{"compound": "Pd atom dissolved interstitially in amorphous W4N", "system": "inserted into the largest voids, then relaxed, average over sites", "method": "PBEsol on r2SCAN geometries", "remark": "not checked against measurements; a learned potential made the glass; an estimate, as the glass settled further at some sites", "E_sol (ref. bulk Pd) [eV]": 0.63}
{"compound": "h-BN", "space_group": "P63/mmc", "system": "silicon atom occupying a boron lattice site complexed with a silicon atom occupying a boron lattice site, at the measured lattice, charge +1, spin 1/2, about C1 symmetry, nucleus: Si with 3 N at 1.69 to 1.71 Å, part of the defect and with the most spin", "method": "PBEsol on HSE06 geometries", "spin density integrated over the atom's Voronoi cell [electrons]": 0.563}